Calculated properties

[r2SCAN ΔSCF on r2SCAN+rVV10 geometries] (101) face of alpha-cristobalite SiO₂ carrying 4.9 hydroxyls per square nanometre as single silanols, Si atom (in Cl3Si; bonded to 3 Cl, and to O of the surface) of the adsorbed product of the step O-SiMe3* + SiCl4 → O-SiCl3* + SiMe3Cl (earlier: SiMe3(NMe2) binds at O-H and loses NMe2 as HNMe2), coverage 0.61 per nm² (remark: not checked against measurements; the product may have lower forms): Si 2p3/2 core-level shift with respect to Si bound to 4 Cl atoms in gaseous SiCl₄ = -0.61 eV, Si 2p3/2 BE shift, initial-state part (reference: Si bonded to 4 Cl in gas-phase SiCl₄) = -0.13 eV, screening contribution to the Si 2p3/2 binding energy shift with respect to Si bound to 4 Cl atoms in gaseous SiCl₄ = -0.48 eV